Simulation summary

PbFe2SnO6 in R3, uniaxial strain ε = -0.8% along [0001]; DFT (PBEsol); largest atomic spin magnetic moment: 3.670 Bohr magnetons; energy relative to the unstrained structure: 0.409 meV per atom; uniaxial tensile stress (negative in compression): -1.153 GPa
NaFe2F6 in P42/mnm; DFT (r2SCAN); largest atomic spin magnetic moment: 4.020 Bohr magnetons
Eu2Mn12P7 in P-6; PBE+U; largest atomic spin magnetic moment: 6.630 Bohr magnetons
Bi2FeAlO6 in R-3; DFT (PBE); largest atomic spin magnetic moment: 3.978 Bohr magnetons